{"formula": "MoN", "sg": "P6_3/mmc, hexagonal", "xc": "PET-OMat-S (machine-learned potential)", "remark": "without LO-TO splitting", "highest phonon wavenumber at q = 0 (without LO–TO splitting) [1/cm]": 595}
{"formula": "SrPd2GaP", "sg": "I4mm, tetragonal", "xc": "DFT-HSE06", "compression modulus [GPa]": 89}
{"formula": "TlIn4I5", "sg": "Immm, orthorhombic", "xc": "DFT-PBEsol", "compression modulus [GPa]": 18}
{"formula": "B2NP", "sg": "Pmc2_1, orthorhombic", "case": "ε_biax = +2.4% in the (001) plane", "xc": "PET-OMat-S (machine-learned potential)", "strain-induced change in total energy [meV atom⁻¹]": 17.17, "⟨σ_∥⟩ (tension positive) [GPa]": 12.46}
{"formula": "MgZrTa", "sg": "Cmme, orthorhombic", "xc": "EAM (force field)", "V/N [Å³ per atom]": 20.7}
{"formula": "Sc2NiAs", "sg": "Amm2", "case": "-2% biaxial strain in the (001) plane", "xc": "DFT (LDA)", "density of states within about 0.2 eV of the Fermi energy [states/eV per atom]": 0.684, "average Fermi velocity [10⁵ m/s]": 2.594}
{"formula": "LiAg2In3O6", "sg": "C2/m, monoclinic", "xc": "DFT-PBEsol", "E_f [eV per atom]": -1.26}
{"formula": "RbFeF6", "sg": "R-3m, rhombohedral", "xc": "DFT-r2SCAN", "directionally averaged hole effective mass (harmonic mean) [m0]": 4.263, "maximum atom-resolved spin moment [Bohr magnetons]": 2.407}